Mo1 Ta1 V6 [P4/mmm, tetragonal] / PET-OMAD-S (machine-learned potential) (remark: without LO-TO splitting) / top zone-centre optical mode 278 cm-1
ordered Cd0.25Hg0.375Zn0.375S [P3m1, trigonal] / PBEsol / lowest Γ-point phonon frequency excluding acoustic modes (imaginary reported as negative) 18.27 cm-1 / average lattice thermal conductivity at room temperature 1.714 W/mK / 300 K lattice thermal conductivity (LTC) transverse to the c axis 2.065 W/mK / isotropic average of the lattice thermal conductivity tensor at room temperature in the absence of isotopic disorder 1.746 W/mK
SnZnS2 [R3m], +1.5% biaxial strain in the (0001) plane, other dimensions held / LDA / calculated bandgap energy 0.7 eV
Br3 Cs1 In1 [Imm2, orthorhombic] / r²SCANh / calculated bandgap energy 3.7 eV
hexagonal La2O3 [P-3m1], +1.8% shear strain between [1-100] and [0001] / HSE06 / calculated direct gap Eg,dir 5.415 eV; vs experiment: La2O3 (C-form, Ia-3): optical gap = 5.6 eV (film, onset of strong absorption, UV absorption edge)
Cd1 La3 O1 [Pm-3m, cubic], +1% uniaxial strain along [110] / HSE12s / calculated bandgap energy 0.0 eV
O1 Zn1 [P3m1, trigonal] / r²SCAN+SOC / calculated bandgap energy 1.1 eV; vs experiment: O1 Zn1 (wurtzite, P63mc): band gap = 3.35 eV (300 K, direct)
BaB2PbO6 [R-3] / MACE-MPA-0 (machine-learned potential) / bulk modulus 83 GPa
Be2TeO [P-4m2] / r2SCAN / cell volume per atom 14 Å3/atom
F6 Ra1 Sn1 [R-3, rhombohedral], at 3 GPa / r²SCAN+D3(BJ) / calculated direct gap Eg,dir 6.443 eV
Li1 S2 Y1 [I-42d, tetragonal] / r2SCAN / conduction-band effective mass 0.82 m_0
NbCo [P2/m] / LDA (VWN) / D(E) averaged from about 0.2 eV below to about 0.2 eV above EF 1.181 states/eV per atom
Sr3InO [Pm-3m], on the lattice of Ba3InO / LDA+U / D(E) averaged from about 0.2 eV below to about 0.2 eV above EF 0.928 states/eV per atom
Cu1 In1 Ti1 Zr1 [P4mm, tetragonal] / WC / D(E) averaged from about 0.2 eV below to about 0.2 eV above EF 0.858 states/eV per atom
As1 N3 Zn2 [Cmc21, orthorhombic] / LDA / harmonic mean of the directional hole effective masses 0.918 m_0
PdAu2 [C2/m] / SevenNet-l3i5 (machine-learned potential) / cell volume per atom 17 Å3/atom
ordered CdS0.4Te0.6 [I-4m2, tetragonal] / r2SCAN (remark: doubtful) / ⟨ε∞⟩ 6.917 / directionally averaged long-wavelength refractive index 2.630
Br1 Cl2 Nb1 O1 [C2/m, monoclinic] / r²SCAN+D3(BJ) / calculated bandgap energy 2.5 eV
SrHN [Cmcm] / CAM-B3LYP / calculated direct gap Eg,dir 5.402 eV
S2 Se1 Sr2 [C2/m, monoclinic] / PET-MAD-S 1.6 (machine-learned potential) / E_f -1.9 eV per atom
In2 Mg1 Sc3 [P4/mmm, tetragonal] / r2SCAN / ρ0 × λ (∥ c) 36.06 10⁻¹⁶ Ω m²
C1 Hf2 S1 [R-3m, rhombohedral], on the lattice of Hf2CSe / r2SCAN / D(E) averaged from about 0.2 eV below to about 0.2 eV above EF 0.308 states/eV per atom / avg. Fermi velocity vF 3.924 10⁵ m/s / free-carrier plasma energy averaged over all directions 3.014 eV / in-plane Drude plasma frequency 3.623 eV / basal-plane ρλ 16.12 10⁻¹⁶ Ω m²
Ag2CdI4 [P-42m] / rSCAN (remark: doubtful: it includes the strain energy of another functional's geometry) / E_f -0.6 eV per atom
Li3NbSe2Te2 [Cmm2] / r2SCAN / static relative permittivity 5
Ag1 Bi1 Br6 Fr2 [Fm-3m, cubic] / PBEsol / E_f -1.2 eV per atom
Bi1 Ca2 I1 O6 [R3, rhombohedral] / GAM (remark: without LO-TO splitting) / top zone-centre optical mode 657 cm-1
ordered In0.4Al0.6As0.4Sb0.6 [R3m, rhombohedral], -1.5% biaxial strain in the (0001) plane / r2SCAN / calculated bandgap energy 0.7 eV
Cl2 Hg1 O2 Sr2 [C2/m, monoclinic], -0.5% biaxial strain in the (001) plane / HSE06 / calculated bandgap energy 5.0 eV
Ag1 Au4 Ni1 [P4/mmm, tetragonal], +3% shear strain between [100] and [001] / HSE06 / calculated bandgap energy 0.0 eV
Li2ZrCl6 [R-3] / r²SCAN+D3(BJ) (remark: doubtful) / conduction-band effective mass 3.25 m_0
Ni1 Sn1 [P63/mmc, hexagonal], +1.5% uniaxial strain along [0001], other dimensions held / r2SCAN (remark: without LO-TO splitting) / top zone-centre optical mode 242 cm-1
Ti6Zn2As [P-62m] / LDA / calculated bandgap energy 0.0 eV